DFT-HSE06 gives the hydrogen-silicon pair (H_i–Si_Ga) in cubic gallium(III) phosphide (charge +1, spin 1/2, about C3v symmetry, nucleus: P with 4 Ga at 2.34 to 2.36 Å, 3.56 Å from the atom with the most spin, mean of 3 alike) (remark: this charge is never the stable one; the isotropic part lacks core polarization) a ³¹P principal hyperfine coupling constant (smallest in magnitude) of 27.6 MHz, an intermediate-magnitude principal value of the ³¹P hyperfine tensor of 28.6 MHz and a largest-magnitude principal value of the ³¹P hyperfine tensor of 39.9 MHz. DFT-HSE06 gives the vacancy-phosphorus pair (Vac_Ge–P_Ge) in diamond-cubic germanium in Fd-3m (at the measured lattice, charge -2, spin 1/2, about Cs symmetry, nucleus: P with 3 Ge at 2.38 Å, part of the defect, 3.62 Å from the atom with the most spin) (remark: probably depends on the cell's size; sensitive to the k-mesh; the isotropic part lacks core polarization) a ³¹P principal hyperfine coupling constant (smallest in magnitude) of -6.42 MHz, an intermediate-magnitude principal value of the ³¹P hyperfine tensor of -7.95 MHz and a largest-magnitude principal value of the ³¹P hyperfine tensor of -8.53 MHz. DFT-HSE06 predicts that substitutional vanadium on the silicon site neighboring substitutional phosphorus on the carbon site in 4H-carborundum (4H polytype, charge 0, spin 1, on the quasi-cubic site of C and the quasi-cubic site of Si, about C3v symmetry, nucleus: P with 3 Si at 2.15 to 2.16 Å and 1 V at 2.28 Å, part of the defect, 2.28 Å from the atom with the most spin) (remark: the isotropic part lacks core polarization) has a ³¹P principal hyperfine coupling constant (smallest in magnitude) of -73.1 MHz, an intermediate-magnitude principal value of the ³¹P hyperfine tensor of -73.1 MHz and a largest-magnitude principal value of the ³¹P hyperfine tensor of -74.7 MHz.